Within r²SCAN+rVV10, SbAsS3 [Pnma] is found to have a ⟨V_Bader⟩(Sb) of 22.8 Å3, a ⟨V_Bader⟩(As) of 16.5 Å3 and a ⟨V_Bader⟩(S) of 26.3 Å3.
W2AlB2 [P4/mbm] was studied in r²SCAN, where its ⟨V_Bader⟩(W) equals 15.2 Å3, its ⟨V_Bader⟩(Al) equals 4.1 Å3 and its ⟨V_Bader⟩(B) equals 9.9 Å3.
ScIrPdGa [F-43m] was studied in r²SCAN, where its ⟨V_Bader⟩(Sc) equals 9.4 Å3, its ⟨V_Bader⟩(Ir) equals 22.1 Å3, its ⟨V_Bader⟩(Pd) equals 17.7 Å3 and its ⟨V_Bader⟩(Ga) equals 12.7 Å3.
Within r²SCAN, TiV5C3 [C2/m] is found to have a ⟨V_Bader⟩(Ti) of 9.8 Å3, a ⟨V_Bader⟩(V) of 11.3 Å3 and a ⟨V_Bader⟩(C) of 12.0 Å3.
YCu2Zn10 [Fmmm] was studied in r²SCAN, where its ⟨V_Bader⟩(Y) equals 15.7 Å3, its ⟨V_Bader⟩(Cu) equals 13.4 Å3 and its ⟨V_Bader⟩(Zn) equals 14.8 Å3.
Within r²SCAN, Ca2Pt6GeAs [Pmmn] is found to have a ⟨V_Bader⟩(Ca) of 13.7 Å3, a ⟨V_Bader⟩(Pt) of 23.1 Å3, a ⟨V_Bader⟩(Ge) of 14.5 Å3 and a ⟨V_Bader⟩(As) of 16.3 Å3.
TaSbO4 [Pc] was studied in r²SCAN, where its ⟨V_Bader⟩(Ta) equals 9.5 Å3, its ⟨V_Bader⟩(Sb) equals 16.6 Å3 and its ⟨V_Bader⟩(O) equals 13.9 Å3.
Within r²SCAN, Mg6Zn5Al [Cmmm] is found to have a ⟨V_Bader⟩(Mg) of 6.4 Å3, a ⟨V_Bader⟩(Zn) of 28.6 Å3 and a ⟨V_Bader⟩(Al) of 30.7 Å3.
Rb4TlF5 [I4] was studied in r²SCAN, where its ⟨V_Bader⟩(Rb) equals 26.0 Å3, its ⟨V_Bader⟩(Tl) equals 30.4 Å3 and its ⟨V_Bader⟩(F) equals 17.5 Å3.
Within r²SCAN+rVV10, C13H14N2O2 [P-1] is found to have a ⟨V_Bader⟩(C) of 9.4 Å3, a ⟨V_Bader⟩(H) of 6.4 Å3, a ⟨V_Bader⟩(O) of 17.3 Å3 and a ⟨V_Bader⟩(N) of 12.2 Å3.
C7H5NO5Pb [P2_1/c] was studied in r²SCAN+rVV10, where its ⟨V_Bader⟩(N) equals 13.8 Å3, its ⟨V_Bader⟩(H) equals 4.2 Å3, its ⟨V_Bader⟩(Pb) equals 21.7 Å3, its ⟨V_Bader⟩(C) equals 8.1 Å3 and its ⟨V_Bader⟩(O) equals 16.2 Å3.
FeCoRh4 [P4/mmm] was studied in r²SCAN, where its ⟨V_Bader⟩(Fe) equals 10.0 Å3, its ⟨V_Bader⟩(Co) equals 10.3 Å3 and its ⟨V_Bader⟩(Rh) equals 14.7 Å3.
Within r²SCAN, Mg2ZnMoO6 [R3] is found to have a ⟨V_Bader⟩(Mg) of 4.7 Å3, a ⟨V_Bader⟩(Zn) of 10.6 Å3, a ⟨V_Bader⟩(Mo) of 8.7 Å3 and a ⟨V_Bader⟩(O) of 13.4 Å3.
Re2Sb4O13 [P-1] was studied in r²SCAN+rVV10, where its ⟨V_Bader⟩(Re) equals 11.6 Å3, its ⟨V_Bader⟩(Sb) equals 19.0 Å3 and its ⟨V_Bader⟩(O) equals 15.1 Å3.
NiBi2 [C2/m] was studied in r²SCAN, where its ⟨V_Bader⟩(Ni) equals 13.8 Å3 and its ⟨V_Bader⟩(Bi) equals 29.3 Å3.
C9H11FN6O2 [P-1] was studied in r²SCAN+rVV10, where its ⟨V_Bader⟩(C) equals 7.6 Å3, its ⟨V_Bader⟩(H) equals 4.5 Å3, its ⟨V_Bader⟩(O) equals 16.8 Å3, its ⟨V_Bader⟩(N) equals 14.7 Å3 and its ⟨V_Bader⟩(F) equals 16.0 Å3.